Calculated properties

Calculations on a surface Ir atom (bonded to 9 Ir, and to N of the adsorbate; 1.0 Å below the adsorbate-free surface's top heavy atom; one of 2 alike) beside intact adsorbed Ti(NMe2)4 on O-covered Ir(111) (0.25 ML, fcc sites, 2×2) (surface coverage 0.98 nm⁻²) with r2SCAN ΔSCF on r2SCAN+rVV10 geometries (remark: its lab check passed, but had no case like this; partly dissociated, with a bond stretched by over 18%) yield an Ir 4f7/2 core-level binding energy (CLBE, Fermi-level reference, aligned to one measured peak) of 60.45 eV, an iridium 4f7/2 core-electron binding energy shift (ΔCEBE) from the same level in the substrate of -0.36 eV, an Ir 4f7/2 XPS shift due to initial-state effects, measured from the substrate's own peak of -0.47 eV and a final-state relaxation term in BE(Ir 4f7/2) − BE(substrate Ir 4f7/2) of 0.11 eV.